rhombohedral perovskite LaAlO$_3$, scandium substituting for aluminum
functional: HSE06 hybrid DFT
remark: this charge state isn't settled
nearest-neighbour Sc–O distance, charge state 0: 2.01 Å
displacement of Sc from the lattice site in charge state 0: 0.00 Å

ferroelectric LiTaO$_3$ in R3c, no. 161, scandium substituting for lithium
functional: r2SCAN meta-GGA
nearest-neighbour Sc–O distance, charge state +2: 2.05 Å
displacement of Sc from the lattice site in charge state +2: 0.01 Å